## zinc-blende GaSb, Si dopant on a Sb site (Si_Sb), q = -1, point group Td
r²SCAN results
mean distance from Si to 4 Ga neighbours (for the defect's Si, 64-site cell, one k-point): 2.431 Å
net spin moment: 0 μB